Computed values

compound, space group, system, method, remark, result
hafnium titanate, #7, "neutral point defect V_O (next to 2 Hf and 2 Ti), 24-atom cell, μ_i = μ_i(pure element)", TPSS, doubtful: it includes the strain energy of another functional's geometry, energy of formation 5.54 eV
(11-20)-oriented ilmenite sodium bismuthate surface, -, t_film = 5.6 Å, HSE, -, ionization potential 7.83 eV
NaMgAs, P4/nmm, "(101) surface, 11.2 Å film", rev-vdW-DF2, -, computed band gap 0.43 eV
t-barium tetrafluorostannate, -, "2D slab, number of layers: 2", r2SCAN+D3(BJ), -, average electron effective mass 0.44 m0